With r2SCAN+U+rVV10, we obtain for rhombohedral MnNiI4 (space group #166) an electron mass m* in the basal (ab) plane of 1.7 mₑ and an electron effective mass along c of 23 mₑ. Calculations on monoclinic MnCaCsCl5 (space group #15) with r2SCAN+U+rVV10 yield an electron effective mass at 20° from the normal to the bc plane of 1.0 mₑ, a me* along b of 1.1 mₑ and a me* (20° from [001]) of 1.2 mₑ. With r2SCAN meta-GGA, we obtain for La2MoO6 (space group I41/acd) an electron mass m* in the basal (ab) plane of 2.1 mₑ. Calculations on orthorhombic Ag2LiBrCl2 (space group #36) with r2SCAN+rVV10 yield an electron effective mass along c of 0.34 mₑ, a me* along b of 0.42 mₑ and an effective electron mass in the a direction of 0.53 mₑ. With r2SCAN meta-GGA, we obtain for monoclinic BiGdLi4O6 (space group #5) an electron effective mass along a direction 5° from [10−1] of 0.86 mₑ and a conduction-band effective mass normal to that direction of 0.53 mₑ. Calculations on trigonal InSb3F18 (space group #165) with r2SCAN+rVV10 yield an electron mass m* in the basal (ab) plane of 0.83 mₑ and an electron effective mass along c of 0.65 mₑ. Calculations on orthorhombic ZnAg2I4 (space group #31) with r2SCAN+rVV10 yield an electron effective mass along c of 0.23 mₑ, an effective electron mass in the a direction of 0.27 mₑ and a me* along b of 0.29 mₑ. Calculations on orthorhombic RbBr·H2O (space group #51) with r2SCAN+rVV10 yield an electron effective mass along c of 0.44 mₑ, an effective electron mass in the a direction of 0.45 mₑ and a me* along b of 0.47 mₑ. With r2SCAN+rVV10, we obtain for tetragonal PbRb2Cl2F4 (space group #139) an electron mass m* in the basal (ab) plane of 1.2 mₑ and an electron effective mass along c of 0.66 mₑ. With r2SCAN+rVV10, we obtain for orthorhombic BiMgSr2Sb (space group #36) an effective electron mass in the a direction of 0.14 mₑ, an electron effective mass along c of 0.70 mₑ and a me* along b of 0.81 mₑ. With r2SCAN+rVV10, we obtain for FrYS2 (space group R-3m) an electron mass m* in the basal (ab) plane of 0.43 mₑ and an electron effective mass along c of 0.55 mₑ. With r2SCAN+rVV10, we obtain for triclinic C8H9ClN4O (space group #2) an electron effective mass along a direction 12° from [111] of 1.5 mₑ, a me* at 14° from the (010) plane normal of 3.1 mₑ and an electron effective mass along a direction 24° from [10−1] of 6.2 mₑ. With r2SCAN meta-GGA, we obtain for tetragonal La3As2O7Cl (space group #136) an electron mass m* in the basal (ab) plane of 0.98 mₑ and an electron effective mass along c of 1.9 mₑ. With r2SCAN meta-GGA, we obtain for trigonal CuAcAsH (space group #156) an electron mass m* in the basal (ab) plane of 0.17 mₑ and an electron effective mass along c of 0.55 mₑ. Calculations on monoclinic Bi6MgO15P2 (space group #5) with r2SCAN meta-GGA yield a me* along b of 0.47 mₑ, an electron effective mass in a direction tilted 4 degrees from the perpendicular to the ab plane of 0.82 mₑ and an electron effective mass in a direction tilted 4 degrees from the a axis of 2.3 mₑ. Calculations on monoclinic Rb2SiTeSe2 (space group #12) with r2SCAN+rVV10 yield an electron effective mass in a direction tilted 20 degrees from the perpendicular to the ab plane of 0.67 mₑ, a me* along b of 0.73 mₑ and an electron effective mass in a direction tilted 20 degrees from the a axis of 1.8 mₑ.